Simulation summary

We ran G0W0@ωB97X-D3(BJ)//ωB97X-D3(BJ) on gaseous MoBr(CO)4 (name: bromotetracarbonylmolybdenum) (remark: not checked against measurements) and found that its binding energy of occupied level 1 counted down from the HOMO, degenerate levels counted once is 8.2 eV, its binding energy of occupied level 2 counted down from the HOMO, degenerate levels counted once is 8.5 eV, its binding energy of occupied level 3 counted down from the HOMO, degenerate levels counted once is 8.6 eV, its binding energy of occupied level 4 counted down from the HOMO, degenerate levels counted once is 8.7 eV, its binding energy of occupied level 5 counted down from the HOMO, degenerate levels counted once is 8.9 eV and its binding energy of occupied level 6 counted down from the HOMO, degenerate levels counted once is 10.4 eV.
We ran rev-vdW-DF2 on an ordered monolayer of C6H6O (R-OH → RO* + ½ H2, R = phenyl) on bare NiAl(110) (3.46 molecules per nm², 2 per cell) and found that its ⟨N_bonds⟩ (molecule–surface) is 2 per molecule and its average distance from the adsorbate's O to the surface Al atoms it is bonded to is 1.96 Å.
We ran HSE06 ΔSCF on r2SCAN geometries on a Ga atom (neighbours O at 1.82, 1.83 and 1.88 Å; H at 1.63 Å; nearest metal Ga at 3.03 Å; 1.63 Å from the defect) at an O vacancy holding one H (charge -1; as H on metal; the missing O was bonded to 1 Ga and 2 Zn; nearest metals Ga at 1.7 Å, Zn at 2.0 Å, Zn at 2.3 Å, Zn at 2.8 Å and Ga at 3.6 Å) in amorphous Ga-Zn-O with Ga:Zn = 1:1 (remark: not checked against measurements; a learned potential made the glass; it may ionize in a larger cell; metals trap two of the electrons; without the cell's charged background, about 0.2 eV higher per unit of positive charge) and found that its EB(Ga 2p) − ⟨EB(Ga 2p, defect-free film)⟩ is 0.25 eV.
We ran r2SCAN ΔSCF on r2SCAN+rVV10 geometries on an Al atom (in CH2Al; bonded to C, and to 3 O of the surface) of the adsorbed product of the step O-AlMe2* → O-Al(CH2)* + CH4 (earlier: AlMe3 monomer binds at O-H and loses Me as CH4) on hydroxylated alpha-phase Al2O3 (0001) with 15.3 × 10¹⁴ bridging OH groups per cm² (adsorption density 0.73 nm⁻²) (remark: its lab check passed, but had no case like this; its calibration, in a metal, may not carry over; the product may have lower forms) and found that its Al 2p3/2 BE (vs. E_vac of the adsorbate-free surface, one-point calibration to experiment) is 76.66 eV.
We ran HSE06 ΔSCF on r2SCAN+rVV10 geometries on an F atom (bonded to Ge of the surface) of reacted XeF2 (split into Xe (with no bond to the surface) and 2 × F (on Ge)) on Ge(100)-(2×1) slab with one OH at the same end of every dimer in a row and one H at the opposite end (adsorption density 0.78 nm⁻²) (remark: not checked against measurements; other products may be lower) and found that its F 1s BE shift (reference: F attached to Xe in XeF2 vapor) is -1.95 eV.
When substitutional indium on the tungsten site in WN (space group Pm-3m, cubic) (Δμi ≤ 0 and vacancy E_f ≥ 0 as the only bounds on the rich limits, no limits from other compounds) is calculated with optB86b-vdW on r2SCAN geometries (remark: not checked against measurements), the In impurity formation energy in the W-rich limit, referenced to bulk In is 3.96 eV and the In impurity formation energy in the N-rich limit, referenced to bulk In is 2.88 eV.
We ran r2SCAN+rVV10+SOC on Si-for-Sn substitution in suspended single-layer SnS with puckered (phosphorene-like) structure (remark: the same atoms are lower as another defect; an unsure charge correction; such values missed their lab check) and found that its charge-state transition level (0/2-) referenced to the VBM is 2.08 eV, its charge-state transition level (0/2-) under the CBM is -0.29 eV and its CTL (0/-2) w.r.t. vacuum is -2.89 eV.
When a Zn atom (with a share of the trapped electrons; neighbours O at 1.92, 1.97 and 1.97 Å; nearest metal In at 2.80 Å; 4.25 Å from the defect) at interstitial H (charge -1; as a hydroxyl; nearest metals Zn at 2.5 Å, In at 2.7 Å, Zn at 2.7 Å, Zn at 2.8 Å and In at 3.1 Å) in a-InGaZnO (In:Ga:Zn = 2:1:3) is calculated with DFT-r2SCAN (remark: a learned potential made the glass; metals trap two of the electrons, and in HSE06 such forms are almost never as stable as charge +1; includes a lasting rearrangement of the glass), the defect-induced increase in the s-electron population of the atom's sphere is 0.05.